Within vdW-DF-C09, a (11-20)-oriented Sb3Te2 surface (R-3m) (t_film = 10.5 Å) (remark: doubtful: it includes the strain energy of another functional's geometry) is found to have a specific surface energy of 0.6 J/m2.